Computed values

Task: estimate the a learned potential (on structures that it relaxed and DFT didn't) result for antifluorite Li2S in Fm-3m (ion: Li, by: vacancy, directions: 1).
Answer: MLIP migration energy for vacancy-mediated Li diffusion along the most favorable pathway 0.31 eV

Q: What does a learned potential (on structures that it relaxed and DFT didn't) give for spinel NbCoLiO4 (ion: Li, by: vacancy, directions: 1)?
A: The MLIP migration energy for vacancy-mediated Li diffusion along the most favorable pathway is 0.41 eV.